DFT (PBE) predicts that Cr2WMoN4 (Pmm2) (-0.75% biaxial strain in the (001) plane) has a magnetic moment of 0.3 μB per atom.
DFT (PBE) predicts that TiVO4 (Pmn21) has a magnetic moment of 0.2 μB per atom.
DFT (PBE) gives CrNbSe4 (Cmmm) (on the lattice of CrNbS4) a magnetic moment of 0.3 μB per atom.
DFT (r2SCAN) gives BaScVO4 (Cmcm) a magnetic moment of 0.0 μB per atom.
DFT-LDA gives Fe4Co5Pt (Cmmm) (+0.5% uniaxial strain along [001]) a magnetic moment of 1.9 μB per atom.
rSCAN predicts that FeCoPt (C2/m) (+1% biaxial strain in the (100) plane) has a magnetic moment of 1.7 μB per atom.
DFT (PBEsol) predicts that CoAgCuPd (P3m1) has a magnetic moment of 0.5 μB per atom.
DFT (r2SCAN) gives Cu2CoF6 (P-3m1) a magnetic moment of 0.6 μB per atom.
RPBE gives WCrO4 (Cmmm) (+0.5% uniaxial strain along [001]) a magnetic moment of 0.0 μB per atom.
DFT (r2SCAN) predicts that HgCoMn4O8 (F-43m) has a magnetic moment of 0.9 μB per atom.
DFT (PBEsol) predicts that Co2PtNi (Cmmm) (-1.5% uniaxial strain along [001]) has a magnetic moment of 1.1 μB per atom.
PBE+U predicts that Co2RhO4 (Cm) has a magnetic moment of 0.7 μB per atom.
rev-vdW-DF2 gives CrSe2 (P-3m1) (under biaxial strain of +3% in the (0001) plane, other dimensions fixed) a magnetic moment of 0.7 μB per atom.
DFT (PBEsol) gives Sr2RuSnO6 (I4/m) (ε_[001] = -0.5%, uniaxial) a magnetic moment of 0.2 μB per atom.
DFT (PBEsol) gives TiMoCo4 (F-43m) (remark: doubtful) a magnetic moment of 0.1 μB per atom.
DFT (PBE) gives TiV3O6 (R3) a magnetic moment of 0.1 μB per atom.